Calculated properties

α-quartz SiO2(10-10) at 7.6 vicinal silanol groups/nm², etch step (*O)3Si(OH) + H2O(g) + H2O(g) → (*O)2Si(OH)2 + *OH + H2O(g) (H2O breaking the Si-O back bond, with a second H2O as the proton's relay), cell area 1.31 nm² by RPBE//r2SCAN+rVV10 (remark: r2SCAN+rVV10 missed its lab check on barriers; a lower path may exist) → activation energy Ea with respect to the adsorbed reactant state 3.01 eV, E(TS) − E(separated reactants) 2.53 eV, backward activation energy Ea,b (adsorbed products as reference) 0.33 eV
uncovered Ge(100)-p(2×2) with buckled surface dimers, reaction H2S → SH* + H* (dissociative adsorption), 1.28 nm² supercell by r2SCAN+rVV10 (remark: this method missed its lab check on barriers) → energy barrier measured from the adsorbed state 0.20 eV, apparent activation energy (TS relative to the separated reactants) -0.59 eV, energy barrier of the reverse step 0.95 eV